[DFT-r2SCAN] Ni2Al5 [P63/mmc], neutral Al vacancy (next to 6 Al and 6 Ni), 28-atom cell: average outward displacement of the defect's nearest neighbors = -0.058 Å, maximum atomic displacement in the host lattice = 0.174 Å
[DFT-r2SCAN] LiCu3 [I4/mmm, No. 139], neutral antisite Li on the Cu sublattice (LiCu) (site 1 of 2), simulation box of 32 atoms: average outward displacement of the defect's nearest neighbors = 0.033 Å, maximum atomic displacement in the host lattice = 0.041 Å
[PBE+D3(BJ)] WMoS4 [R3m, No. 160], neutral antisite W on the Mo sublattice (WMo), simulation box of 24 atoms: average outward displacement of the defect's nearest neighbors = 0.001 Å, maximum atomic displacement in the host lattice = 0.005 Å
[DFT (LDA)] sphalerite-type cadmium telluride, neutral vacancy on the Te sublattice (VTe), simulation box of 32 atoms: average outward displacement of the defect's nearest neighbors = -0.623 Å, maximum atomic displacement in the host lattice = 0.623 Å